Simulation summary

At the PET-OMat-S (machine-learned potential) level, ordered NiGe0.5Si0.5(110) in Pmm2, no. 25 (t_film = 9.1 Å) shows a γ_surf of 0.79 J m⁻².

According to r²SCAN, B2 RuTi(110) (t_film = 17.2 Å) has a γ_surf of 2.81 J m⁻².

According to PBEsol, Ge2 Nb1 Ti1(010) in Cmmm, no. 65 (t_film = 9.5 Å) (remark: doubtful: it includes the strain energy of another functional's geometry) has a γ_surf of 1.26 J m⁻².

According to PET-MAD-S 1.6 (machine-learned potential), ordered In0.5Ga0.5P0.25As0.75(010) in Cm, no. 8 (t_film = 4.1 Å) has a γ_surf of 0.48 J m⁻².

At the PBEsol level, ordered ZnS0.5Te0.5(11-20) in P3m1, no. 156 (t_film = 8.1 Å) shows a γ_surf of 0.22 J m⁻².

At the PBE+D3(BJ) level, Al1 As3 Ga2(11-20) in P3m1, no. 156 (t_film = 8.1 Å) (remark: doubtful: it includes the strain energy of another functional's geometry) shows a γ_surf of 0.83 J m⁻².

According to LDA, Hf1 Pt1 Si1(010) in Pnma, no. 62 (t_film = 7.8 Å) (remark: doubtful: it includes the strain energy of another functional's geometry) has a γ_surf of 2.81 J m⁻².

At the PBE level, the (001) surface plane of iridarsenite (iridium diarsenide) in P21/c, no. 14 (t_film = 11.4 Å) (remark: doubtful: it includes the strain energy of another functional's geometry) shows a γ_surf of 1.19 J m⁻².

According to PET-OMat-S (machine-learned potential), Co1 Ni1 Ru1(010) in P21/m, no. 11 (t_film = 3.8 Å) has a γ_surf of 2.53 J m⁻².

At the PBE level, In3 La1(111) in Pm-3m, no. 221 (t_film = 10.9 Å) (remark: doubtful: it includes the strain energy of another functional's geometry) shows a γ_surf of 0.68 J m⁻².

According to LAK, ordered Cd0.5Zn0.5S(11-20) in R3m, no. 160 (t_film = 8.0 Å) (remark: doubtful: it includes the strain energy of another functional's geometry) has a γ_surf of 0.47 J m⁻².

At the PBE level, zincblende boron monophosphide(110) in F-43m, no. 216 (t_film = 14.4 Å) (remark: doubtful: it includes the strain energy of another functional's geometry) shows a γ_surf of 1.98 J m⁻².

When Ni (Fm-3m) is measured, the mean surface energy is 1.82 J/m². At the LDA level, nickel(001) (t_film = 5.2 Å) (remark: doubtful: it includes the strain energy of another functional's geometry) shows a γ_surf of 2.94 J m⁻².

According to PET-OMAD-S (machine-learned potential), C1 Hf2 N2 Zr1(010) in Imm2, no. 44 (t_film = 4.6 Å) has a γ_surf of 1.61 J m⁻².

In the lab, Au (Fm-3m) shows a mean surface energy of 1.41 J/m² (near melting point). According to PBE, gold(001) (t_film = 8.3 Å) has a γ_surf of 0.90 J m⁻².

At the PET-OMAD-S (machine-learned potential) level, ordered Ga0.4Al0.6Sb(100) in C2, no. 5 (t_film = 9.7 Å) shows a γ_surf of 0.79 J m⁻².